{"compound": "GaAs", "system": "complex formed by antisite As on the Ga sublattice and a vacant Ga site, charge 0, spin 1/2, about C1 symmetry, nucleus: As with 4 Ga at 2.45 to 2.48 Å, 4.05 Å from the atom with the most spin", "method": "DD-PBE0 on HSE06 geometries", "remark": "probably depends on the cell's size", "⁷⁵As nuclear quadrupole coupling constant [MHz]": 12.1, "Voronoi spin population of the atom [electrons]": 0.047}